formula, symmetry, case, theory, remark, result
YSH, P63/mmc, +2% biaxial strain in the (11-20) plane, DFT (PBEsol), without LO-TO splitting, highest zone-center phonon 1225 cm-1
CaInO2Br, C2/m, -, DFT (PBEsol), without LO-TO splitting, highest zone-center phonon 559 cm-1
Ga2In2N3As, "Cm, #8", -, r2SCAN meta-GGA, -, mean distance from Ga to its 3 nearest neighbours 2.011 Å
Ca3SrS4, "P4/mmm, #123", -, DFT-LDA, doubtful, electron effective mass 0.39 m_e